DFT results

| Crystal | Space group | Case | Functional | Result |
|---|---|---|---|---|
| Pb2HfZrO6 | Fm-3m | - | DFT (r2SCAN) | formation energy per atom -2.77 eV per atom |
| rhombohedral NaPO3 (sodium metaphosphate) | No. 160 | at the lattice parameters of AgPO3 | HSE06@PBE | computed minimum vertical band gap 4.983 eV |
| tetragonal Nb2ZrN3 | No. 139 | - | DFT-PBEsol | crystallographic density Dx 8.068 g/cc; average distance from each atom to its closest neighbor 2.178 Å; unit cell dimension a 3.134 Å; lattice constant c 13.37 Å; ⟨dNN⟩ (Nb site, 6-fold coordination) 2.224 Å |
| Zr2NbRu3Si3 | Amm2 | -2% uniaxial strain along [010] | DFT-PBEsol | volume per atom 15.1 Å³/atom |
| monoclinic ZrPtSe4 | No. 10 | - | r2SCAN+D3(BJ) | volume per atom 23.4 Å³/atom |
| NaZrS2 | R3m | - | DFT (LDA) | formation energy per atom -1.82 eV per atom |
| 2H-SnS2 | P-3m1 | -1.2% uniaxial strain along [1-100] | PBE+D3 | strain energy per atom 1.196 meV atom⁻¹; tension-positive uniaxial stress -1.370 GPa |
| cubic magnesium hexafluorozirconate | - | under an applied pressure of 10 GPa | HSE06@PBE | computed band-gap energy 9.85 eV |